formula & symmetry & case & method & ionization energy [eV] \\
\hline
PdNiF6 & R-3 & (11-20) facet, 7.4 Å thin film & HSE & 10.20 \\
Ga3NPSb & Cm & (010) surface, 3.7 Å film & LDA & 5.43 \\
HfSTe & P3m1 & 2D sheet, layer count 1 & TM & 4.70 \\
CsCuSe & Cmcm & (100) facet, 10.9 Å thin film & mBEEF & 2.47 \\
Cs2Te3 & Cmc2_1 & (110) facet, 6.9 Å thin film & GGA-PBEsol & 4.09 \\
CsSnS3 & - & (110) film, about 7 Å thick, with O for the outermost S & r²SCAN & 4.85 \\
BaCdOPo & P63mc & (11-20) surface, 11.1 Å film & HSE & 4.89 \\
BiSbSe2Te & R3m & 2D sheet, 2 monolayers & rev-vdW-DF2 & 5.56 \\